| Compound | Functional | Longest Mo-N bond length in the adsorbate [Å] | Longest C-N bond length in the adsorbate [Å] |
|---|---|---|---|
| Mo(CH3C(CH2)(CH3)N)((CH3)3CN) adsorbed on Si-terminated Mo5Si3(110) | rev-vdW-DF2 | 2.12 | 1.50 |